First-principles data

Q: What does DFT-LDA give for VTaC2(110) [P4/mmm] (film 8.7 angstroms in thickness)?
A: The near-Fermi-level density of states (DOS, window half-width ≈ 0.2 eV) is 0.573 states/eV per atom.

Task: estimate the DFT (PBEsol) result for silver replacing zinc (site 3 of 3) in MgZn2O3 [Pmm2] (12.5% Ag-doped).
Answer: total spin moment per cell 1 μ_B and largest local spin magnetic moment μ_spin 0.274 μ_B

Task: estimate the DFT (PBE) result for neutral antisite palladium on the germanium sublattice (next to 3 Ir, 1 Ni and 5 Pd) in IrPd2NiGe2 [P21/m] (24-atom host supercell).
Answer: near-Fermi-level density of states (DOS, window half-width ≈ 0.4 eV) 0.563 states/eV per atom

Q: What does DFT (PBEsol) give for ordered Ge0.5Sn0.25Si0.25O2 [P1]?
A: The density is 3.388 g/cm³, the mean nearest-neighbour distance is 1.717 angstrom, the a-axis length is 5.174 angstrom, the b-axis lattice constant is 5.216 angstrom, the unit-cell edge length c is 8.758 angstrom and the average bond length from Si to its 4 closest atoms is 1.634 angstrom.

Q: What does DFT (PBEsol) give for ordered W0.5Mo0.5Ge0.5Si1.5(010) [Amm2] (film 4.6 angstroms in thickness)?
A: The near-Fermi-level density of states (DOS, window half-width ≈ 0.2 eV) is 0.671 states/eV per atom.

Task: estimate the DFT (PBE) result for Ca3PbF8 [Cmmm].
Answer: a-axis length 7.965 angstrom, b-axis lattice constant 11.32 angstrom and unit-cell edge length c 3.974 angstrom

Q: What does HSE06 hybrid DFT give for phosphorus replacing selenium (site 1 of 4) in Mo3SSe4Te [Cm] (1/12 substitution) (remark: doubtful)?
A: The total spin moment per cell is 0.250 μ_B and the largest local spin magnetic moment μ_spin is 0.043 μ_B.

Task: estimate the revPBE+D3(BJ) result for Ga3AlN2AsP [Cm] (remark: doubtful).
Answer: near-Fermi-level density of states (DOS, window half-width ≈ 0.4 eV) 0.078 states/eV per atom